Task: estimate the LDA result for PdTeSe (space group No. 156).
Answer: average DOS within approximately ±0.4 eV of the Fermi level 0.448 states/eV per atom

Task: estimate the PBEsol+D3(BJ) result for a neutral tin vacancy (next to 1 Ge and 3 Sn) in Sn₂GeSi (space group No. 156) (32-atom cell).
Answer: average DOS within approximately ±0.4 eV of the Fermi level 0.272 states/eV per atom

Q: What does PBEsol give for selenium incorporated on the tellurium sublattice (next to 1 La and 4 Lu) in a sheet of LuLaTe₆ (under +2.4% of biaxial strain in its plane, 4.17% Se)?
A: The average DOS within approximately ±0.4 eV of the Fermi level is 0.310 states/eV per atom.

Task: estimate the PBE result for carbon incorporated on the nitrogen sublattice (site 1 of 4) in Ti₆NbN₇ (space group No. 166) (4.76% C).
Answer: average DOS within approximately ±0.4 eV of the Fermi level 0.427 states/eV per atom

Q: What does r2SCAN+rVV10 give for NbW₂MoSe₈ (space group No. 25)?
A: The average DOS within approximately ±0.4 eV of the Fermi level is 0.264 states/eV per atom.

Task: estimate the PBEsol result for neutral lanthanum on the yttrium site in LaYNi₂C₄ (space group No. 25) (32-atom cell).
Answer: average DOS within approximately ±0.4 eV of the Fermi level 0.378 states/eV per atom

Task: estimate the AM05 result for Ni substituting for Co in Co2Pd (space group Immm) (25% Ni).
Answer: average DOS within approximately ±0.4 eV of the Fermi level 1.071 states/eV per atom, spin polarisation near the Fermi level -67.08 %, net magnetic moment of the simulation cell (spin only) 6.664 Bohr magnetons and largest single-site spin moment (m_max) 1.835 Bohr magnetons

Task: estimate the PBEsol result for Mg₅In (space group No. 189).
Answer: average DOS within approximately ±0.4 eV of the Fermi level 0.379 states/eV per atom

Q: What does r2SCAN give for MoReS₂Te₂ (space group No. 44) (remark: doubtful: the average over energy may be far from the value at the Fermi level itself, and can even change the other way)?
A: The average DOS within approximately ±0.4 eV of the Fermi level is 0.382 states/eV per atom.

Task: estimate the PBEsol result for Ni₂PAs (space group No. 12).
Answer: average DOS within approximately ±0.4 eV of the Fermi level 0.491 states/eV per atom

Task: estimate the r2SCAN result for tellurium incorporated on the phosphorus sublattice (site 3 of 6) in TaNbP₂ (space group No. 8) (1 in 18).
Answer: average DOS within approximately ±0.4 eV of the Fermi level 0.239 states/eV per atom

Task: estimate the PBE result for a neutral nitrogen vacancy in TiN (space group No. 139) (under +3.6% of biaxial strain in the (001) plane, 32-atom cell).
Answer: average DOS within approximately ±0.4 eV of the Fermi level 0.463 states/eV per atom

Q: What does rev-vdW-DF2 give for antimony incorporated on the germanium sublattice in Ge₂SiC (space group No. 115) (1 in 16)?
A: The average DOS within approximately ±0.4 eV of the Fermi level is 0.130 states/eV per atom.

Task: estimate the PBE result for SnGe₄ (space group No. 119).
Answer: average DOS within approximately ±0.4 eV of the Fermi level 0.092 states/eV per atom

Q: What does r2SCAN give for germanium incorporated on the arsenic sublattice (8-fold site) in Zn₄ZrP₂As₂ (space group No. 123) (25% Ge)?
A: The average DOS within approximately ±0.4 eV of the Fermi level is 0.189 states/eV per atom.

Task: estimate the PW91 result for neutral aluminum on the nickel site in Ni₂TiAl (space group No. 225) (32-atom cell).
Answer: average DOS within approximately ±0.4 eV of the Fermi level 0.718 states/eV per atom

Task: estimate the PBE result for TiVO₄ (space group No. 7).
Answer: average DOS within approximately ±0.4 eV of the Fermi level 0.352 states/eV per atom, spin polarisation near the Fermi level 91.83 % and largest single-site spin moment (m_max) 0.933 Bohr magnetons

Task: estimate the PBE result for a neutral Sn-on-I antisite in Sn6As3I2Cl (space group C2/m) (36-atom cell).
Answer: average DOS within approximately ±0.4 eV of the Fermi level 0.263 states/eV per atom

Q: What does revTPSS give for N substituting for O (3-fold site) in monoclinic BaBiO3 (space group C2/m) (8.33% N)?
A: The average DOS within approximately ±0.4 eV of the Fermi level is 0.115 states/eV per atom.

Q: What does revPBE give for Mn2IrPt (space group C2/m) (remark: not the ground state)?
A: The average DOS within approximately ±0.4 eV of the Fermi level is 1.103 states/eV per atom, the spin polarisation near the Fermi level is 27.78 % and the largest single-site spin moment (m_max) is 1.641 Bohr magnetons.

Q: What does r2SCAN+rVV10 give for a neutral selenium vacancy (next to 3 Nb) in NbWSe₂Te₂ (space group No. 156) (24-atom cell)?
A: The average DOS within approximately ±0.4 eV of the Fermi level is 0.251 states/eV per atom.

Task: estimate the PBEsol result for Zn substituting for In (3-fold site) in In2CTe (space group R3m) (25% Zn).
Answer: average DOS within approximately ±0.4 eV of the Fermi level 0.262 states/eV per atom

Q: What does PBE give for Ge₃Si₃C₂ (space group No. 160)?
A: The average DOS within approximately ±0.4 eV of the Fermi level is 0.135 states/eV per atom.

Task: estimate the rev-vdW-DF2 result for Nb₃As (space group No. 223).
Answer: average DOS within approximately ±0.4 eV of the Fermi level 0.741 states/eV per atom

Task: estimate the PBE+D3(BJ) result for HfTiSe2Te2 (space group P3m1).
Answer: average DOS within approximately ±0.4 eV of the Fermi level 0.359 states/eV per atom

Q: What does r2SCAN give for lithium incorporated on the gold sublattice in NiCu₂Au (space group No. 10) (12.5% Li)?
A: The average DOS within approximately ±0.4 eV of the Fermi level is 0.587 states/eV per atom.

Q: What does PBE give for a neutral nickel vacancy (site 2 of 3) in Co₂PtNi₃Si₆ (space group No. 6) (24-atom cell)?
A: The average DOS within approximately ±0.4 eV of the Fermi level is 0.317 states/eV per atom.

Task: estimate the r2SCAN result for a neutral lattice vacancy (site 1 of 2) in R8 Ge (32-atom cell).
Answer: average DOS within approximately ±0.4 eV of the Fermi level 0.210 states/eV per atom

Q: What does r2SCAN+D3(BJ) give for B₂NAs (space group No. 6)?
A: The average DOS within approximately ±0.4 eV of the Fermi level is 0.124 states/eV per atom.

Q: What does PBEsol give for a neutral Te vacancy in rock-salt GaTe (space group Fm-3m) (32-atom cell)?
A: The average DOS within approximately ±0.4 eV of the Fermi level is 0.402 states/eV per atom.

Task: estimate the LDA result for TiPtNiAl3 (space group Amm2).
Answer: average DOS within approximately ±0.4 eV of the Fermi level 0.536 states/eV per atom

Q: What does r2SCAN give for a neutral tungsten vacancy (site 1 of 2) in W₄MoN₅ (space group No. 187) (40-atom cell)?
A: The average DOS within approximately ±0.4 eV of the Fermi level is 0.384 states/eV per atom.